{"compound": "SnCoGe(110)", "space_group": "F-43m", "system": "14.5 Å thick film", "method": "r2SCAN+rVV10", "calculated band gap [eV]": 0.0}
{"compound": "GeSiCSn", "space_group": "C2", "method": "HSE", "calculated band gap [eV]": 1.0}
{"compound": "Ta₄SnC₂P", "system": "(11-20)-oriented film, ~8 Å thick, indexed on the ordered crystal's axes, outermost Sn replaced by Al", "method": "optB88-vdW", "calculated band gap [eV]": 0.0}
{"compound": "Ta₃Nb₄Rh", "system": "(110)-oriented film, around 9 angstroms thick, outermost niobium swapped out for vanadium", "method": "HISS", "calculated band gap [eV]": 0.0}
{"compound": "PdZrSb₂", "system": "(100)-oriented film, ~8 Å thick, indexed on the ordered crystal's axes", "method": "HSE", "calculated band gap [eV]": 0.0}
{"compound": "BaPdIn", "space_group": "C2/m", "system": "(010) surface, 9.5 Å film", "method": "HSE", "calculated band gap [eV]": 0.0}
{"compound": "Ba₆Pt₂Au", "space_group": "P-31m", "method": "WC", "calculated band gap [eV]": 0.0}
{"compound": "YNiO₃(100)", "space_group": "Pnma", "system": "5.5 Å thick film", "method": "GGA-PBEsol", "calculated band gap [eV]": 0.3}